| compound | symmetry | functional | remark | magnetization M [μB/atom] |
|---|---|---|---|---|
| Fe7TaO12 | P1 | DFT-r2SCAN | - | 0.25 |
| PbCu9Cd3Sb3S13 | R3 | DFT-HSE06 | - | 0.00 |
| Ti6Ta2CN7 | R-3m | DFT-r2SCAN | - | 0.00 |
| ScPt2Al | Fm-3m | DFT-r2SCAN | - | 0.00 |
| KGa2F6 | Fm-3m | DFT-r2SCAN | - | 0.00 |
| MoTc2Ga | P4_2/mmc | DFT-r2SCAN | - | 0.00 |
| NH4In4IBr4 | P-4 | r2SCAN+rVV10 | - | 0.00 |
| TiTaO3N | P2_12_12_1 | r2SCANh | - | 0.00 |
| zinc-blende AlAs | F-43m | HSEsol | - | 0.00 |
| zircon-type YVO4 | - | r2SCAN+U | - | 0.00 |
| Mg3Ru3Al2B16 | P-62m | r2SCAN+rVV10 | - | 0.00 |
| Bi2PtAuO7 | Imma | DFT-r2SCAN | the magnetic order is undecided | 0.09 |
| CdZn3Sb8O16 | C2 | r2SCAN+rVV10 | - | 0.00 |
| LiSi2As3 | Cmc2_1 | DFT (LDA) | - | 0.00 |
| Zr2Nb12N | P4mm | DFT-r2SCAN | - | 0.00 |
| CuAlGeSiAs4 | Pc | DFT-HSE06 | - | 0.00 |
| GeOsSe | Pmn21 | r2SCAN+rVV10 | - | 0.00 |
| CdZnO2 | P-4m2 | DFT-HSE06 | - | 0.00 |
| CoFe4Te4 | Pmm2 | DFT-r2SCAN | - | 0.00 |
| NiSnO3 | R3c | r2SCAN+U | - | 0.00 |
| Mg49Ge17Bi6Sb4 | F-43m | DFT-HSE06 | - | 0.00 |
| Cs4SCl2 | Cmmm | r2SCAN+rVV10 | - | 0.00 |
| Sc2NbVIr4Sb4 | I-4 | DFT-r2SCAN | - | 0.00 |
| Mo2Si | Fddd | DFT-r2SCAN | - | 0.00 |